Computed values

- orthorhombic CuCs2I3Br (Immm, #71): r2SCAN+rVV10 magnetisation 0.019 T, spin polarisation at Fermi level -20 %
- monoclinic LiCm2OsO6 (P21/c, #14): DFT (r2SCAN) mean Bader charge (Li) 0.91 e, mean Bader charge (Cm) 2.14 e, mean Bader charge (Os) 2.23 e, mean Bader charge (O) -1.24 e
- monoclinic Sn3IrLa3 (C2/m, #12): DFT (r2SCAN) formation energy -0.9 eV per atom
- triclinic C28H8F10S4 (P-1, #2): r2SCAN+rVV10 shear modulus 6.4 GPa, Young's modulus 17.0 GPa, Poisson ratio 0.33, density 1.93 g/cm³, hydrostatic bulk modulus 14.8 GPa, universal anisotropy index 8.1